Simulation summary

Compound & Space group & Theory & Mean distance from the Ni site to its 3 nearest neighbours [Å] \\
\hline
Ca$_4$Ir$_2$Ni$_2$AlGa & C2 & DFT-PBEsol & 2.490 \\